Simulation summary

formula	case	functional	remark	reaction energy for dissociation at 0 K [eV]
removal of one neutral NH2 fragment from the free GaH2(NH2)⁻ ion to leave GaH2⁻	-	ωB97M-V//ωB97X-D3(BJ)	not checked against measurements; the ion is at best metastable	2.60
SiH3⁺ + Sb dissociation channel of gaseous Sb(SiH3)⁺	-	ωB97M-V//ωB97X-D3(BJ)	not checked against measurements	2.04
the gas-phase dissociation SiMe2(OMe)⁺ → SiMe(OMe)⁺ + CH3	-	ωB97M-V//ωB97X-D3(BJ)	not checked against measurements	4.17
the gas-phase dissociation MoF(NH2)⁻ → MoF⁻ + NH2	-	ωB97M-V//ωB97X-D3(BJ)	not checked against measurements; a ground state's spin is unsure	3.43
gas-phase dissociation CH2FCH=CH2⁺ → CH2FCHCH⁺ (rearranged) + H	parent molecule: 3-fluoropropene	ωB97M-V//ωB97X-D3(BJ)	not checked against measurements	2.76
gas-phase dissociation Ta(O)Me⁻ → TaMe⁻ + O	-	ωB97M-V//ωB97X-D3(BJ)	not checked against measurements	8.57
the gas-phase dissociation Fe(CO)3(OH2)⁺ → Fe(CO)2(OH2) + CO⁺	-	ωB97M-V//ωB97X-D3(BJ)	not checked against measurements; a ground state's spin is unsure; spin-contaminated	9.43
reaction CoH2Cl⁺(g, rearranged) → CoHCl(g) + H⁺(g)	-	ωB97M-V//ωB97X-D3(BJ)	not checked against measurements; unsure, as CCSD(T) disagrees	7.22
the gas-phase dissociation SnMe(OMe)⁺ → Sn(OMe)⁺ + CH3	-	ωB97M-V//ωB97X-D3(BJ)	not checked against measurements	0.81
GeCl3I⁻(g) → GeCl3⁻(g) + I(g)	-	ωB97M-V//ωB97X-D3(BJ)	not checked against measurements	0.82
gas-phase dissociation InMe(OiPr)⁻ → In(OiPr) + CH3⁻	-	ωB97M-V//ωB97X-D3(BJ)	not checked against measurements	2.40
gas-phase dissociation RhCp(CO)(NMe3)⁻ → Rh(CO)(NMe3)⁻ + Cp	-	ωB97M-V//ωB97X-D3(BJ)	not checked against measurements	2.62
gas-phase dissociation BBr3(thf)⁻ (in loosely held pieces) → BBr2(thf)⁻ (as loosely held pieces) + Br	thf: tetrahydrofuran	ωB97M-V//ωB97X-D3(BJ)	not checked against measurements	3.35
gas-phase dissociation GaH(OtBu)⁺ → Ga(OtBu) + H⁺	-	ωB97M-V//ωB97X-D3(BJ)	not checked against measurements	7.77
gas-phase dissociation Si(iPr)Cl3⁺ → SiCl3 + iPr⁺	-	ωB97M-V//ωB97X-D3(BJ)	not checked against measurements	1.31
gas-phase dissociation Zr(NH2)(NMe2)2⁺ → Zr(NMe2)2⁺ + NH2	-	ωB97M-V//ωB97X-D3(BJ)	not checked against measurements	4.58